Computed values

With PET-OMat-S (machine-learned potential), we obtain for a Sc_Mn^{0} center in ScMnGe (P31m) (relative to the pure elements, supercell of 27 atoms) a formation energy of 0.13 eV. With MACE-MPA-0+D3(BJ) (machine-learned potential), we obtain for a V_Al^{0} center (site 3 of 3) in Ga3Al3P4As2 (Pm) (relative to the pure elements, supercell of 24 atoms) a formation energy of 3.59 eV. Calculations on a neutral Ti vacancy (site 2 of 2) in Ti2Fe2Rh2GaAl (P-4m2) (32-atom cell, from the pure elements) with r2SCAN meta-GGA (remark: doubtful) yield a formation energy of 3.29 eV. With PET-OMat-S (machine-learned potential), we obtain for a Se_Te^{0} center (next to 3 Cd and 1 Mg) in ordered Mg0.2Cd0.8Se0.4Te0.6 (Cm) (relative to the pure elements, supercell of 30 atoms) a formation energy of -0.38 eV. Calculations on an Ar_i^{0} center in GdMnGe2O7 (Cmme) (relative to the pure elements, supercell of 44 atoms) with DFT (PBEsol) yield a formation energy of 5.17 eV. Calculations on a neutral Pb vacancy in Pb2CdS3 (Immm) (30-atom cell, from the pure elements) with PET-OMAD-S (machine-learned potential) yield a formation energy of 1.79 eV. With PET-OMAD-S (machine-learned potential), we obtain for a neutral K vacancy in RbKCd2As2 (P4mm) (24-atom cell, from the pure elements) a formation energy of 1.47 eV. With PET-OMAD-S (machine-learned potential), we obtain for a V_Sn^{0} center in In5Sn2Bi4 (P2/m) (relative to the pure elements, supercell of 33 atoms) a formation energy of 0.41 eV.